Calculated properties

* monoclinic TaNbPd₄ (#12): rVV10 (remark: doubtful: it includes the strain energy of another functional's geometry) energy of mixing from TaPd2 and NbPd2 in the Immm structure 0.225 meV/atom